{"formula": "In6NP4As", "sg": "R3", "case": "+2% biaxial strain in the (0001) plane, other dimensions held", "xc": "DFT (LDA)", "strain energy E_s [meV atom⁻¹]": 9.992, "average in-plane stress (σ_xx + σ_yy)/2 (tensile > 0) [GPa]": 3.274}
{"formula": "In4Co4BiSb3", "sg": "P-43m", "case": "+2% uniaxial strain along [110], other dimensions held", "xc": "PET-OMat-S (machine-learned potential)", "strain energy E_s [meV atom⁻¹]": 3.136, "uniaxial stress (+ tensile, − compressive) [GPa]": 2.411}
{"formula": "zirconium monogermanide", "sg": "Cmcm, #63", "case": "(001) in-plane biaxial strain of +1.5%", "xc": "PET-OMAD-S (machine-learned potential)", "strain energy E_s [meV atom⁻¹]": 5.364, "average in-plane stress (σ_xx + σ_yy)/2 (tensile > 0) [GPa]": 3.010}
{"formula": "wurtzite GaN", "sg": "P63mc", "case": "+4.5% shear strain between [0001] and [1-100]", "xc": "BEEF-vdW", "strain energy E_s [meV atom⁻¹]": 6.622, "shearing stress [GPa]": 3.971}
{"formula": "ordered Ag₂AuTa₀.₅Nb₀.₅S₄", "sg": "P4̄m2, #115", "case": "(001) in-plane biaxial strain of -1%", "xc": "DFT (r2SCAN)", "strain energy E_s [meV atom⁻¹]": 1.046, "average in-plane stress (σ_xx + σ_yy)/2 (tensile > 0) [GPa]": -0.630}
{"formula": "ordered In₀.₅Al₀.₅P₀.₂₅As₀.₇₅", "sg": "P4̄m2, #115", "case": "(110) in-plane biaxial strain of +2%", "xc": "PBEsol+D4", "strain energy E_s [meV atom⁻¹]": 5.470, "average in-plane stress (σ_xx + σ_yy)/2 (tensile > 0) [GPa]": 1.767}
{"formula": "BeMg₃SeTeS₂", "sg": "Cm, #8", "case": "uniaxial [010] strain of +1.6%", "xc": "PET-OMat-S+D3(BJ) (machine-learned potential)", "strain energy E_s [meV atom⁻¹]": 1.024, "uniaxial stress (+ tensile, − compressive) [GPa]": 0.875}
{"formula": "Cd₃Se₂Te", "sg": "P3m1, #156", "case": "(0001) in-plane biaxial strain of -1.5%", "xc": "rSCAN", "strain energy E_s [meV atom⁻¹]": 3.913, "average in-plane stress (σ_xx + σ_yy)/2 (tensile > 0) [GPa]": -1.218}
{"formula": "strontium orthogermanate", "sg": "I4/mmm, #139", "case": "ε_biax = +2% in the (001) plane, all other strains zero", "xc": "DFT (PBEsol)", "strain energy E_s [meV atom⁻¹]": 8.069, "average in-plane stress (σ_xx + σ_yy)/2 (tensile > 0) [GPa]": 5.075}
{"formula": "silicon dioxide", "sg": "P6₃22, #182", "case": "uniaxial [0001] strain of +0.8%", "xc": "SCAN+rVV10", "strain energy E_s [meV atom⁻¹]": 0.720, "uniaxial stress (+ tensile, − compressive) [GPa]": 1.955}
{"formula": "alpha-PbO2", "sg": "Pbcn", "case": "+2.4% shear strain between [001] and [100]", "xc": "DFT (r2SCAN)", "strain energy E_s [meV atom⁻¹]": 1.337, "shearing stress [GPa]": 1.302}
{"formula": "ordered AuBr₀.₅I₀.₅", "sg": "P4̄2₁m, #113", "case": "+1% uniaxial deformation along [110], cell otherwise fixed", "xc": "PET-MAD-S 1.6+D3(BJ) (machine-learned potential)", "strain energy E_s [meV atom⁻¹]": 0.261, "uniaxial stress (+ tensile, − compressive) [GPa]": 0.263}
{"formula": "ordered Mg₀.₅Cd₀.₅Te", "sg": "P4̄m2, #115", "case": "(001) in-plane biaxial strain of +3%", "xc": "r2SCAN+D3(BJ)", "strain energy E_s [meV atom⁻¹]": 6.627, "average in-plane stress (σ_xx + σ_yy)/2 (tensile > 0) [GPa]": 1.031}
{"formula": "ordered Mg₀.₂Cd₀.₄Hg₀.₄Te", "sg": "R3m, #160", "case": "ε_biax = +2% in the (0001) plane, all other strains zero", "xc": "PET-OMat-S+D3(BJ) (machine-learned potential)", "strain energy E_s [meV atom⁻¹]": 7.540, "average in-plane stress (σ_xx + σ_yy)/2 (tensile > 0) [GPa]": 1.665}
{"formula": "AgAuSn₈", "sg": "C222, #21", "case": "(100) in-plane biaxial strain of -2%", "xc": "DFT (PBEsol)", "remark": "doubtful", "strain energy E_s [meV atom⁻¹]": 5.298}
{"formula": "Lu3CuO6", "sg": "P-1", "case": "+1% uniaxial strain along [100]", "xc": "r2SCAN+D4", "strain energy E_s [meV atom⁻¹]": 0.669, "uniaxial stress (+ tensile, − compressive) [GPa]": 1.760}
{"formula": "fcc gold", "case": "uniaxial [001] strain of +1.5%", "xc": "OFR2", "remark": "doubtful: the k-mesh, or the interpolation on it, may be too coarse", "strain energy E_s [meV atom⁻¹]": -0.369, "uniaxial stress (+ tensile, − compressive) [GPa]": 0.144}
{"formula": "ordered In₀.₄Al₀.₆P₀.₈Sb₀.₂", "sg": "R3m, #160", "case": "ε_biax = +2% in the (112̄0) plane, all other strains zero", "xc": "GFN1-xTB (tight binding)", "strain energy E_s [meV atom⁻¹]": 8.594, "average in-plane stress (σ_xx + σ_yy)/2 (tensile > 0) [GPa]": 2.853}
{"formula": "Sn₃Si₅GeC₃", "sg": "Cm, #8", "case": "(001) in-plane biaxial strain of +1.5%", "xc": "r2SCAN+D3(BJ)-ATM", "strain energy E_s [meV atom⁻¹]": 6.289, "average in-plane stress (σ_xx + σ_yy)/2 (tensile > 0) [GPa]": 3.609}
{"formula": "TlSe-type In₀.₅Ga₀.₅Te", "sg": "I4/mcm, #140", "case": "(110) in-plane biaxial strain of -1%", "xc": "PET-MAD-S 1.6 (machine-learned potential)", "strain energy E_s [meV atom⁻¹]": 0.854, "average in-plane stress (σ_xx + σ_yy)/2 (tensile > 0) [GPa]": -0.455}
{"formula": "BN", "sg": "F-43m", "case": "+2.4% uniaxial strain along [001]", "xc": "DFT (PBEsol)", "strain energy E_s [meV atom⁻¹]": 7.169, "uniaxial stress (+ tensile, − compressive) [GPa]": 17.47}
{"formula": "Fe4Al3", "sg": "I4/mmm", "case": "+4.5% uniaxial strain along [001]", "xc": "PET-OMat-S (machine-learned potential)", "strain energy E_s [meV atom⁻¹]": 5.687, "uniaxial stress (+ tensile, − compressive) [GPa]": 3.327}
{"formula": "RuGe₂", "sg": "C2/m, #12", "case": "uniaxial [100] strain of -1%", "xc": "hybrid DFT (HSE06)", "strain energy E_s [meV atom⁻¹]": 1.653, "uniaxial stress (+ tensile, − compressive) [GPa]": -3.458}
{"formula": "PbTiF₆", "sg": "Fm3̄m, #225", "case": "uniaxial [001] strain of -3%", "xc": "DFT (r2SCAN)", "strain energy E_s [meV atom⁻¹]": 8.946, "uniaxial stress (+ tensile, − compressive) [GPa]": -5.080}
{"formula": "2H-SiC", "sg": "P63mc", "case": "+3% shear strain between [1-100] and [11-20]", "xc": "DFT (PBEsol)", "strain energy E_s [meV atom⁻¹]": 5.698, "shearing stress [GPa]": 5.883}
{"formula": "kotulskite (PdTe)", "sg": "P63/mmc", "case": "-2.25% uniaxial strain along [0001], other dimensions held", "xc": "PET-OMat-S (machine-learned potential)", "strain energy E_s [meV atom⁻¹]": 4.760, "uniaxial stress (+ tensile, − compressive) [GPa]": -3.207}
{"formula": "ordered NbAs₀.₅P₀.₅", "sg": "Pc, #7", "case": "[100]–[010] shear strain: +5.4%", "xc": "DFT (r2SCAN)", "strain energy E_s [meV atom⁻¹]": 12.98, "shearing stress [GPa]": 4.498}
{"formula": "BSeCl", "sg": "Amm2, #38", "case": "uniaxial [010] strain of -1%", "xc": "rVV10", "strain energy E_s [meV atom⁻¹]": 0.150, "uniaxial stress (+ tensile, − compressive) [GPa]": -0.200}
{"formula": "LiHg₂BSe₄", "sg": "I4̄, #82", "case": "(001) in-plane biaxial strain of -1.5%", "xc": "PET-MAD-S 1.6 (machine-learned potential)", "strain energy E_s [meV atom⁻¹]": 2.558, "average in-plane stress (σ_xx + σ_yy)/2 (tensile > 0) [GPa]": -1.183}
{"formula": "ordered ZnSn₀.₅Si₀.₅O₃", "sg": "R3, #146", "case": "(112̄0) in-plane biaxial strain of +2.4%", "xc": "r2SCAN+rVV10", "strain energy E_s [meV atom⁻¹]": 12.92, "average in-plane stress (σ_xx + σ_yy)/2 (tensile > 0) [GPa]": 8.566}
{"formula": "beta-tin(II) telluride", "case": "(111) in-plane biaxial strain of -1%", "xc": "DFT (r2SCAN)", "strain energy E_s [meV atom⁻¹]": 1.447, "average in-plane stress (σ_xx + σ_yy)/2 (tensile > 0) [GPa]": -0.717}
{"formula": "ordered In₀.₅Al₀.₅P", "sg": "I4̄2d, #122", "case": "(001) in-plane biaxial strain of -1.5%", "xc": "DFT (LDA)", "strain energy E_s [meV atom⁻¹]": 3.633, "average in-plane stress (σ_xx + σ_yy)/2 (tensile > 0) [GPa]": -1.771}